Simulation summary

Within optB88-vdW//rev-vdW-DF2, the reaction dmpd* → CH3C(CH2)CHC(CH2)CH2* + H* on Ru(10-15) (dmpd: 2,4-dimethylpentadienyl) (remark: not checked against measurements) is found to have a reaction energy (each species adsorbed separately) of 0.03 eV.
Within r2SCAN on r2SCAN+rVV10 geometries, a surface Ir atom (bonded to 9 Ir, and to O and C of the adsorbate; 1.3 Å below the adsorbate-free surface's top heavy atom) beside reacted CoCp(CO)2 (split into C6H5CoO (on Ir) and CO (on Ir)) on Ir(111), with a quarter layer of O in fcc hollows (2×2) (coverage 0.98 per nm²) (remark: other products may be lower) is found to have a Bader charge of Ir (ground state) of 0.15 e and a Bader charge of Ir (with the core hole, counting its charge) of -0.02 e.
Within ωB97M-V//ωB97X-D3(BJ), the product adduct in the gas-phase ligand-exchange reaction of Al(CH3)2Cl with Zn(C2H5)2 to give Al(C2H5)(CH3)2 and Zn(C2H5)Cl (singlet) (remark: not checked against measurements) is found to have an enthalpy at 298 K relative to the separated reactants of -67.9 kJ/mol.
vacant O site near the boundary between Al2O3 and GaN(0001) (4.8 Å into the amorphous Al2O3 from interface 1, the Ga face, (0001), of GaN against Al2O3, at a site bonded to 3 Al) was studied in TASK (remark: one site in one model; a metastable level in HSE06; not converged with the cell's size; a lower structure may be missing; the same calculation in HSE06 missed its lab check), where its transition level above valence band of GaN (+2/+1) equals 1.52 eV.
The reaction SnCl4 → SnCl3* + Cl* (opening one of the surface's Si-Si bonds) on Si(110) at 1 ML H coverage (one H on every top-layer Si) (1.25 nm² cell, gas at 10 Pa) was studied in transition-state theory on optB88-vdW//r2SCAN+rVV10 (remark: r2SCAN+rVV10 missed its lab check on sticking probabilities; a lower path may exist; the product can fall back, so it assumes a further step that takes 1 s; with estimated vibrations), where its log10 of the net rate per site in s⁻¹, ignoring competing reactions (150 °C) equals -19.7, its log10 of the net rate per site in s⁻¹, ignoring competing reactions (250 °C) equals -16.1, its log10 of the net rate per site in s⁻¹, ignoring competing reactions (350 °C) equals -15.2 and its log10 of the net rate per site in s⁻¹, ignoring competing reactions (450 °C) equals -14.9.
Within r2SCAN+rVV10, one Ne atom on free-standing monolayer 1H-MoS2 with O in place of one S of the upper face (in its physisorption well on the upper side) is found to have a calculated gap between the filled and empty levels at Γ (in a periodic sheet of 81 atoms) of 1.68 eV.
the Si + Pb system (two neutral atoms in free space) (lowest electronic state found, head-on collision, by centre-of-mass energy) was studied in scalar-relativistic ωB97M-V (remark: not checked against measurements; lacks spin-orbit coupling, which matters here), where its distance of closest approach (at 1 eV) equals 1.902 Å, its distance of closest approach (at 3 eV) equals 1.793 Å, its distance of closest approach (at 10 eV) equals 1.593 Å, its distance of closest approach (at 30 eV) equals 1.354 Å and its distance of closest approach (at 100 eV) equals 1.072 Å.
Within PBEsol on HSE06 geometries, a silicon–carbon divacancy in 3C-carborundum (F-43m) (3C polytype, charge +1, spin 3/2, about C3v symmetry) (remark: a state with opposed spins is lower; not HSE06's ground state) is found to have a net spin on all the C atoms of 2.71 electrons and a net spin on all the Si atoms of 0.29 electrons.
Within a collision-limit estimate on ωB97M-V//PBE0-D3(BJ), the gas-phase reaction Co(acac)(C2H4)2 → Co(C2H4)2 + acac (acac: acetylacetonato) (remark: not checked against measurements; a ground state's spin is unsure; spin-contaminated) is found to have a log10 of an upper bound on the high-pressure rate constant in s⁻¹ (200 °C) of -18.0, a log10 of an upper bound on the high-pressure rate constant in s⁻¹ (300 °C) of -11.5 and a log10 of an upper bound on the high-pressure rate constant in s⁻¹ (400 °C) of -6.9.
The reaction O-H* + MoO2Cl2 → O-MoO2Cl* + HCl at a full inhibitor layer of (dimethylamino)trimethylsilane (bound by SiMe3(NMe2) + H* → SiC3H9* + C2H7N; 3.4 per nm²), less one molecule per cell, on amorphous TiO2 with 4.1×10¹⁴ OH/cm² (1.46 nm² cell) was studied in r2SCAN+rVV10 (remark: one patch of a glass that a learned potential made), where its reacting H-Cl distance at the transition state equals 1.55 Å, its reacting Mo-O distance at the transition state equals 2.46 Å, its reacting O-H distance at the transition state equals 1.21 Å and its reacting Mo-Cl distance at the transition state equals 2.93 Å.
benzotriazole adsorbed on amorphous Al2O3 with 7.2 OH per nm² (coverage 0.90 per nm², intact) was studied in rev-vdW-DF2//r2SCAN+rVV10 (remark: not checked against measurements; one small patch, and a learned potential made the glass; the surface is metastable, as it has a lower form), where its adsorption energy (negative if bound) equals -1.40 eV.
a 4-layer-thick WS2 sheet with the atomic-plane sequence AbA BaB AcA CaC (sites lettered from the bottom, anions in capitals) was studied in rev-vdW-DF2 with spin-orbit coupling (remark: not checked against measurements), where its share of the conduction band minimum on layer 1 from the bottom equals 12 %, its share of the conduction band minimum on layer 2 from the bottom equals 52 %, its share of the conduction band minimum on layer 3 from the bottom equals 30 % and its share of the conduction band minimum on layer 4 from the bottom equals 6 %.
H_i in a-In-Ga-Zn-O (In:Ga:Zn = 1:4:1) (174-atom sample no. 8) was studied in r2SCAN + transition-state theory (remark: a learned potential made the glass; the activation energy is too high, to judge by measurements), where its activation energy of the defect's diffusivity (charge +1, 100 to 400 °C) equals 1.45 eV and its log10 of the diffusivity's Arrhenius prefactor in cm²/s (charge +1, 100 to 400 °C) equals -0.1.
β-phase Ga2O3 (C2/m) at a doping level of 1.6×10²¹ cm⁻³ (Sn substituting for 4.17% of the Ga atoms) (periodic array of neutral dopants, site beside 6 O, at the undoped r2SCAN lattice, site symmetry m, no spin-orbit coupling) was studied in TASK on r2SCAN geometries (remark: the same calculation in HSE06 missed its lab check), where its calculated change in the band gap (undoped host with as many electrons in jellium) equals -0.056 eV, its rise of the absorption edge (undoped host with as many electrons in jellium) equals 1.247 eV, its optical effective mass (undoped host with as many electrons in jellium) equals 0.490 m_e and its unscreened plasma energy (undoped host with as many electrons in jellium) equals 2.11 eV.
the gas-phase ion-pair formation e⁻ + Pd(acac)2 → Pd(acac)⁺ + acac⁻ + e⁻ (acac: acetylacetonato) was studied in ωB97M-V//ωB97X-D3(BJ) (remark: not checked against measurements), where its thermochemical threshold energy at 0 K equals 8.26 eV.
the gas-phase dissociative ionization e⁻ + NMe3 → CH2NMe2⁺ + H + 2 e⁻ (parent molecule: trimethylamine) was studied in PBE0-D3(BJ)//ωB97X-D3(BJ), where its thermochemical threshold energy at 0 K equals 9.35 eV.
The etch step (*N)2SiF2 + CH2F2(g) → (*N)SiF3 + *N(CH2F) (CH2F2 breaking the Si-N back bond; once the site has reacted with 1 HF; the site also has a dative bond to *NH2) on β-Si3N4(0001) passivated by 6.0 NH2 and 6.0 NH per nm² (1.50 nm² cell) was studied in r2SCAN+rVV10 (remark: not checked against measurements), where its adsorption energy before reaction (negative if bound) equals -0.40 eV and its reaction energy (from the separated reactants to the product) equals -0.21 eV.
Within r2SCAN+rVV10, Mo_2 on the (101) surface of α-cristobalite SiO2 bearing 4.9 Cl atoms per nm² (lowest form found, unreacted with the surface) (remark: this method missed its lab check; rests on an intact structure that is metastable against reacting with the surface) is found to have a binding energy per atom against isolated adatoms (positive if bound) of 1.26 eV, an energy to detach one atom as an isolated adatom of 2.52 eV, an energy per atom relative to the bulk metal of 4.49 eV and a binding energy per atom against free atoms (positive if bound) of 1.50 eV.
The vacancy-mediated Zr self-diffusion jump in Zr4Al3 (P6/mmm) (2.8 Å jump with fractional vector 0, 0, -0.52, from the 2e Zr site to an equivalent one) was studied in r2SCAN + a wind-force scattering model (remark: this method missed its lab check; the scattering model may not suit this case; not relaxed in its magnetic state; its sign is often wrong in transition metals), where its electron-wind coefficient K, the wind's effective charge times the resistivity (negative if pushed along the electron flow) (current along the jump) equals -65 μΩ cm.
the gas-phase dissociative electron attachment e⁻ + Sn(CH2tBu)Cl3 → SnCl3 + CH2tBu⁻ was studied in B2GP-PLYP-D3(BJ)//ωB97X-D3(BJ) (remark: not checked against measurements), where its thermochemical threshold energy at 0 K equals 2.87 eV.
Within LDA, wurtzite ZnO with 16.7% Mg on the cation sublattice ((0001) film at +3% biaxial strain, one quasi-random Zn40Mg8O48 cell, single domain) (remark: not checked against measurements) is found to have an elastic constant C11 of 207 GPa, an elastic constant C12 of 117 GPa, an elastic constant C13 of 110 GPa, an elastic constant C33 of 152 GPa and an elastic constant C44 of 47 GPa.
Within r2SCAN+rVV10, a C atom (bonded to 3 H and Hf) of intact adsorbed HfCp2Me2 on Mo(110), with half a layer of O in threefold hollows (2×1) (coverage 0.89 per nm²) (remark: at best metastable, as a reacted form is lower) is found to have a bond length C-H of 1.10 Å, a bond length C-Hf of 2.24 Å and a height above the adsorbate-free surface's top heavy atom of 3.2 Å.
zinc blende Al0.75Sc0.25N with Hf on 6.25% of the cation sites and compensating vacancies on 2.08% of the cation sites (stress-free, one quasi-random Al32Sc12Hf3N48 cell) was studied in HSE06 on r2SCAN+rVV10 geometries (remark: not checked against measurements), where its highest filled level relative to the wurtzite phase's (aligned at the anions) equals 0.27 eV and its lowest empty level relative to the wurtzite phase's (aligned at the anions) equals -0.67 eV.
Within RPBE//rev-vdW-DF2, CH3F on Al-terminated θ-CuAl2(001) (remark: the same calculation in rev-vdW-DF2 missed its lab check) is found to have an adsorption energy (negative if bound) of 0.09 eV and a formation energy (against CH4(g), HF(g) and H2(g)) of 1.30 eV.